{"formula": "Ti6BN3", "sg": "P21/m, #11", "xc": "r2SCAN", "real part of the dielectric constant at a wavelength of 633 nm": 2.5, "ε2 at 633 nm": 18}
{"formula": "TmCuGe", "sg": "P63/mmc, #194", "xc": "r2SCAN", "real part of the dielectric constant at a wavelength of 633 nm": -4.2, "ε2 at 633 nm": 26}
{"formula": "Rh5IrIn6", "sg": "P2/m, #10", "xc": "r2SCAN", "real part of the dielectric constant at a wavelength of 633 nm": 0.55, "ε2 at 633 nm": 15}
{"formula": "CaRhSi3", "sg": "I4mm", "xc": "r2SCAN", "real part of the dielectric constant at a wavelength of 633 nm": -9.2, "ε2 at 633 nm": 15}